DFT results

AuInSeTe [R3m] (+0.8% uniaxial strain along [0001]) was studied in MACE-MPA-0 (machine-learned potential), where its average volume per atom equals 33.1 A^3/atom.